Simulation summary

| crystal | case | method | remark | C_Q(⁶⁷Zn) [MHz] |
|---|---|---|---|---|
| amorphous mixed oxide of indium, gallium and zinc in the atomic proportions 3:1:2 | Zn atom (bonded to 4 O; 3.83 Å from the defect) at interstitial H (charge +1; as a hydroxyl; nearest metals In at 2.5 Å, Ga at 2.5 Å, In at 2.6 Å, In at 2.7 Å and Zn at 2.8 Å) | HSE06 on r2SCAN geometries | such values missed their lab check; a learned potential made the glass; the sign means little, as η is near 1 | -18.9 |